Crystal, Symmetry, Method, Result
CmPS₃, P2₁/m, r²SCAN+rVV10, D_calc 6.11 g/cm³; E_compound − E_competing phases 54 meV/atom; E_coh per atom 4.65 eV/atom
HfSi₆, Cmmm, DFT (r2SCAN), D_calc 4.44 g/cm³; E_compound − E_competing phases 356 meV/atom; E_coh per atom 4.80 eV/atom; density of states at the Fermi level 0.47 per eV per atom
V₃Se₅, C2/m, r²SCAN+rVV10, D_calc 5.66 g/cm³; E_compound − E_competing phases 6 meV/atom; E_coh per atom 4.50 eV/atom; density of states at the Fermi level 0.17 per eV per atom
AgGeAsO6, P312, DFT (r2SCAN), D_calc 6.19 g/cm³; E_compound − E_competing phases 107 meV/atom; E_coh per atom 4.02 eV/atom